| Crystal | Symmetry | System | Functional | Remark | Result |
|---|---|---|---|---|---|
| Pt2In3(10-10) | P-3m1 | 11.8 Å film | r²SCAN | - | mean NN distance 2.696 Å; film thickness (nucleus to nucleus) 10.66 Å; minimum nearest-neighbour distance 2.623 Å |
| Co2Ni3Al5 | C2/m | - | r²SCAN | - | D(E) averaged from about 0.4 eV below to about 0.4 eV above E_F 0.567 states/eV per atom |
| TiPtS2Se2 | Pm | substitutional Te on the Se site (next to 1 Pt and 2 Ti), 1 in 8 | rVV10 | - | ΔE_sub 0.36 eV |
| kesterite Cu2ZnGeS4 | I-4 | substitutional Ir on the Zn site, 1 in 4 | GGA-PBEsol | - | net spin magnetic moment per cell 1.028 μB; maximum site-projected spin moment 0.417 μB |
| HgInCl | I4/mmm | - | HSE06 | - | D(E) averaged from about 0.4 eV below to about 0.4 eV above E_F 0.078 states/eV per atom |
| TiAl3Ir4Co16 | P-43m | - | r²SCAN | doubtful | D(E) averaged from about 0.4 eV below to about 0.4 eV above E_F 0.920 states/eV per atom; spin polarisation near the Fermi level -57.31 %; maximum site-projected spin moment 1.850 μB; ΔH_mix relative to TiIrCo4 (F-43m) and AlIrCo4 (F-43m) -0.701 meV atom⁻¹ |
| ZnP2(010) | Pna2_1 | 10.2 Å film | BEEF-vdW | - | WF 4.94 eV |
| Ta5Mo | Cmmm | - | GGA-PBEsol | - | Debye temperature from elastic constants 263.0 K |
| CaMnFeSi2 | I-4m2 | - | HSE06 | - | net magnetic moment μ 1.12 Bohr magnetons per atom |
| Cu2GeS3 | Imm2 | substitutional Zn on the Cu site, 1 in 10 | GGA-PBEsol | - | D(E) averaged from about 0.4 eV below to about 0.4 eV above E_F 0.135 states/eV per atom |
| TiNbMo | P3m1 | - | rVV10 | doubtful: it includes the strain energy of another functional's geometry | E_f -0.07 eV per atom |
| Au5Cu2InSn8 | P-1 | - | r²SCAN | - | D(E) averaged from about 0.4 eV below to about 0.4 eV above E_F 0.365 states/eV per atom |